intermediate in the gas-phase exchange of ligands between WOF<sub>4</sub> and Al(C<sub>2</sub>H<sub>5</sub>)<sub>3</sub> to give WO(C<sub>2</sub>H<sub>5</sub>)F<sub>3</sub> and Al(C<sub>2</sub>H<sub>5</sub>)<sub>2</sub>F, spin multiplicity 1, containing both the breaking and the forming bonds by PBE0-D3(BJ)//ωB97X-D3(BJ) (ωB97X-V for some structures) (remark: not checked against measurements) → relative enthalpy ΔH at 298 K (isolated reactants taken as zero) -66.8 kJ/mol
reactant complex of the gas-phase insertion Ni(tmeda)Cl2 + SiF2 → Ni(SiClF2)(tmeda)Cl, triplet; tmeda: tetramethylethylenediamine by PBE0-D3(BJ)//ωB97X-D3(BJ) (remark: not checked against measurements) → relative enthalpy ΔH at 298 K (isolated reactants taken as zero) -101.6 kJ/mol
entrance-channel complex of the gas-phase ScBr<sub>3</sub> + CH<sub>3</sub> → ScBr<sub>2</sub> + CH<sub>3</sub>Br abstraction, spin multiplicity 2 by ωB97M-V//ωB97X-D3(BJ) (remark: not checked against measurements) → relative enthalpy ΔH at 298 K (isolated reactants taken as zero) -53.8 kJ/mol
reactant complex of the gas-phase abstraction Mo((CH3)3CN)2Cl2 + H → Mo(CH3C(CH2)(CH3)N)((CH3)3CN)Cl2 + H2, spin multiplicity 2 by ωB97M-V//ωB97X-D3(BJ) (remark: not checked against measurements) → relative enthalpy ΔH at 298 K (isolated reactants taken as zero) 2.2 kJ/mol
reactant complex of the gas-phase abstraction Ir(EtCp)(CO)2 + NH2 → Ir(cyclo[C(CH2CH2)CHCHCHCH])(CO)2 + NH3, spin multiplicity 2 by PBE0-D3(BJ)//ωB97X-D3(BJ) (remark: not checked against measurements) → relative enthalpy ΔH at 298 K (isolated reactants taken as zero) -16.5 kJ/mol
the reactant complex of the gas-phase reaction Hf(CH3O)(MeCp)2(CH3) + Si(O)(OSiH3)2 → Hf(OSi(OSiH3)2(cyclo[C(CH3)CHCHCHCH]))(CH3O)(MeCp)(CH3), singlet; second reactant: a molecular model of a silanone, which is an Si=O; surface modeled: silica by r2SCAN-D4//ωB97X-D3(BJ) (remark: not checked against measurements) → relative enthalpy ΔH at 298 K (isolated reactants taken as zero) -27.9 kJ/mol
association complex formed by Al(C<sub>2</sub>H<sub>5</sub>)<sub>2</sub>(CH<sub>3</sub>) and Zn(C<sub>2</sub>H<sub>5</sub>)<sub>2</sub> in the gas phase before they exchange ligands to yield Al(C<sub>2</sub>H<sub>5</sub>)<sub>3</sub> and Zn(C<sub>2</sub>H<sub>5</sub>)(CH<sub>3</sub>), S = 0 by PW6B95-D3(BJ)//ωB97X-D3(BJ) (remark: not checked against measurements) → relative enthalpy ΔH at 298 K (isolated reactants taken as zero) -50.2 kJ/mol
the reactant complex of the gas-phase oxidative addition TaHCp2 + SiH4 → TaH2(SiH3)Cp2, triplet by PW6B95-D3(BJ)//ωB97X-D3(BJ) (remark: not checked against measurements; strong spin-orbit coupling is left out) → relative enthalpy ΔH at 298 K (isolated reactants taken as zero) -11.3 kJ/mol
the reactant complex of the gas-phase ligand exchange Nb(N(CH3)2)5 + AlH(CH3)2 → NbH(N(CH3)2)4 + Al(N(CH3)2)(CH3)2, singlet by PW6B95-D3(BJ)//ωB97X-D3(BJ) (remark: not checked against measurements) → relative enthalpy ΔH at 298 K (isolated reactants taken as zero) -95.6 kJ/mol
gas-phase pre-insertion complex of BBr<sub>3</sub> and SiHCl leading to BBr<sub>2</sub>SiHBrCl, S = 0 by PBE0-D3(BJ)//ωB97X-D3(BJ) (remark: not checked against measurements) → relative enthalpy ΔH at 298 K (isolated reactants taken as zero) -99.8 kJ/mol
the product complex of the gas-phase protolysis Rh(CH2CHCHCH2)Cp + PH3 → Rh(CH2CHCHCH2)(PH2) + CpH, singlet by r2SCAN-D4//ωB97X-D3(BJ) (remark: not checked against measurements) → relative enthalpy ΔH at 298 K (isolated reactants taken as zero) 15.4 kJ/mol
association complex formed by AlF<sub>3</sub> and SiH(CH<sub>3</sub>)<sub>3</sub> in the gas phase before they exchange ligands to yield AlHF<sub>2</sub> and SiF(CH<sub>3</sub>)<sub>3</sub>, S = 0 by PW6B95-D3(BJ)//ωB97X-D3(BJ) (remark: not checked against measurements) → relative enthalpy ΔH at 298 K (isolated reactants taken as zero) -70.9 kJ/mol
product complex of the vapor-phase ligand redistribution WH<sub>3</sub>Br<sub>2</sub> + SiH<sub>4</sub> → WH<sub>4</sub>Br + SiH<sub>3</sub>Br, spin multiplicity 2 by PW6B95-D3(BJ)//ωB97X-D3(BJ) (remark: not checked against measurements; strong spin-orbit coupling is left out) → relative enthalpy ΔH at 298 K (isolated reactants taken as zero) -23.3 kJ/mol
reactant complex of the gas-phase ligand exchange Cu(P(CH3)3)(acac) + Zn(C2H5)2 → Cu(P(CH3)3)(C2H5) + Zn(C2H5)(acac), singlet; acac: acetylacetonate by r2SCAN-D4//ωB97X-D3(BJ) (remark: not checked against measurements) → relative enthalpy ΔH at 298 K (isolated reactants taken as zero) -70.3 kJ/mol
the reactant complex of the gas-phase protolysis ScBr3 + CH3C(O)OH → Sc(CH3C(O)O)Br2 + HBr, singlet by PBE0-D3(BJ)//ωB97X-D3(BJ) (remark: not checked against measurements) → relative enthalpy ΔH at 298 K (isolated reactants taken as zero) -166.6 kJ/mol
intermediate in the gas-phase exchange of ligands between TaCl<sub>5</sub> and Ga(CH<sub>3</sub>)<sub>3</sub> to give Ta(CH<sub>3</sub>)Cl<sub>4</sub> and Ga(CH<sub>3</sub>)<sub>2</sub>Cl, spin multiplicity 1, containing both the breaking and the forming bonds by PBE0-D3(BJ)//ωB97X-D3(BJ) (remark: not checked against measurements) → relative enthalpy ΔH at 298 K (isolated reactants taken as zero) -49.8 kJ/mol
the reactant complex of the gas-phase oxidative addition Ru(PhEt) + PH3 → RuH(PhEt)(PH2), triplet; PhEt: ethylbenzene by ωB97M-V//ωB97X-D3(BJ) (ωB97X-V for some structures) (remark: not checked against measurements) → relative enthalpy ΔH at 298 K (isolated reactants taken as zero) -139.7 kJ/mol
prereaction complex for the ligand exchange RuF5(g) + TiCl4(g) → RuClF4(g) + TiCl3F(g), quartet by r2SCAN-D4//ωB97X-D3(BJ) (remark: not checked against measurements) → relative enthalpy ΔH at 298 K (isolated reactants taken as zero) -9.3 kJ/mol
intermediate of the gas-phase silylation Ir(acac)(cod) + SiH2Cl2 → Ir(SiHCl2)(cod) + Hacac, singlet, whose only reacting bonds are the old Ir-O and the new Ir-Si; Hacac: acetylacetone (enol), acac: acetylacetonate, cod: 1,5-cyclooctadiene by PW6B95-D3(BJ)//ωB97X-D3(BJ) (remark: not checked against measurements) → relative enthalpy ΔH at 298 K (isolated reactants taken as zero) -68.3 kJ/mol
intermediate in the gas-phase oxidative addition of CH<sub>4</sub> to Mo(C<sub>6</sub>H<sub>6</sub>)(CO)<sub>2</sub> to give MoH(C<sub>6</sub>H<sub>6</sub>)(CH<sub>3</sub>)(CO)<sub>2</sub>, off-path singlet with both the original and the newly formed bonds by PW6B95-D3(BJ)//ωB97X-D3(BJ) (remark: not checked against measurements) → relative enthalpy ΔH at 298 K (isolated reactants taken as zero) -38.8 kJ/mol
product complex of the vapor-phase ligand redistribution TaH<sub>3</sub>F<sub>2</sub> + SiH<sub>4</sub> → TaH<sub>4</sub>F + SiH<sub>3</sub>F, S = 0 by PW6B95-D3(BJ)//ωB97X-D3(BJ) (remark: not checked against measurements) → relative enthalpy ΔH at 298 K (isolated reactants taken as zero) 28.3 kJ/mol
product complex in the In(SiCl<sub>3</sub>)F<sub>2</sub> + SiCl<sub>3</sub>F silylation channel of the gas-phase InF<sub>3</sub> + Si<sub>2</sub>Cl<sub>6</sub> reaction, S = 0 by r2SCAN-D4//ωB97X-D3(BJ) (remark: not checked against measurements) → relative enthalpy ΔH at 298 K (isolated reactants taken as zero) -180.3 kJ/mol
reactant complex of the gas-phase ligand exchange Ni(acac)2 + SiH2I2 → Ni(acac)I + SiH2IOC(CH3)(CHC(CH3)(O)), triplet; acac: acetylacetonate by PW6B95-D3(BJ)//ωB97X-D3(BJ) (ωB97X-V for some structures) (remark: not checked against measurements; a ground state's spin is unsure) → relative enthalpy ΔH at 298 K (isolated reactants taken as zero) -35.3 kJ/mol
reactant complex of the gas-phase ligand exchange Mo(CH2CHCH2)Cp(CO)2 + Al(CH3)3 → Mo(CH3)Cp(CO)2 + Al(CH2CHCH2)(CH3)2, S = 0 by PBE0-D3(BJ)//ωB97X-D3(BJ) (remark: not checked against measurements) → relative enthalpy ΔH at 298 K (isolated reactants taken as zero) -26.6 kJ/mol